{"compound": "Hf3S3TeSe2", "system": "sheet", "method": "CHGNet 0.3.0 (machine-learned potential)", "remark": "doubtful: the cell and its end members may not have kept one structure", "mixing enthalpy ΔH_mix with respect to HfSTe and HfSSe in the same 2D structure [meV atom⁻¹]": -3.524}
{"compound": "Hf4S4Te3Se", "system": "2D sheet", "method": "SevenNet-l3i5 (machine-learned potential)", "remark": "doubtful: the cell and its end members may not have kept one structure", "mixing enthalpy ΔH_mix with respect to HfSTe and HfSSe in the same 2D structure [meV atom⁻¹]": -4.663}